DFT results

With r2SCAN meta-GGA, we obtain for Mo2YSbO9 [C2/c] a bulk modulus of 53 GPa.